| crystal | symmetry | method | result |
|---|---|---|---|
| orthorhombic Ti3FeIr2GaAl2 | Amm2 | DFT (r2SCAN) | average Bader volume of Ti 9.9 Å³; average Bader volume of Fe 20.3 Å³; average Bader volume of Ir 25.6 Å³; average Bader volume of Ga 15.1 Å³; average Bader volume of Al 8.3 Å³ |
| monoclinic CaAuAl | P21/m | DFT (r2SCAN) | average Bader volume of Ca 13.8 Å³; average Bader volume of Au 36.7 Å³; average Bader volume of Al 13.5 Å³ |
| M2-phase VO2 | - | r²SCAN+U | average Bader volume of V 6.9 Å³; average Bader volume of O 11.4 Å³ |
| La5Pt2Bi | I4/mcm | DFT (r2SCAN) | average Bader volume of La 26.4 Å³; average Bader volume of Pt 33.5 Å³; average Bader volume of Bi 45.0 Å³ |